{"formula": "monoclinic In2CuAgS4", "sg": "P21, No. 4", "xc": "ensemble Monte Carlo (on r2SCAN's valleys corrected by HSE06)", "relative decrease in electron velocity between the peak-velocity field and twice that field [%]": 28, "peak drift velocity v_p of electrons [10⁷ cm/s]": 1.89, "field E at which electron v_d reaches 90% of v_max [kV/cm]": 21, "electron mobility parallel to the electric field (Monte Carlo) [cm²/Vs]": 1300, "electric field at peak electron drift velocity [kV/cm]": 29, "average energy per electron in an electric field of 100 kV/cm [eV]": 0.915}
{"formula": "trigonal AlBe2CuO4", "sg": "P-3m1, No. 164", "xc": "r2SCAN", "r2SCAN full-QHA average linear CTE at 300 K [×10⁻⁶ K⁻¹]": 6.0, "fraction of the positive contribution to thermal expansion canceled by modes with negative Grüneisen parameters at 300 K (r2SCAN) [%]": 0.00, "r2SCAN lattice thermal conductivity to linear CTE ratio κ_L/α at 300 K [MW/m]": 15.01}
{"formula": "hexagonal PF3(21-30) surface", "sg": "P63mc, No. 186", "xc": "r2SCAN+rVV10", "surface formation energy [J/m²]": 0.04}
{"formula": "rhombohedral Mn3TcSi4", "sg": "R3, No. 146", "xc": "r2SCAN", "ΔE_f [eV per atom]": -0.39}